Calculated properties

Q: What does DFT-HSE06 give for Ga₂MgP₂ in P6₃/mmc, No. 194?
A: The theoretical bandgap is 0.0 eV.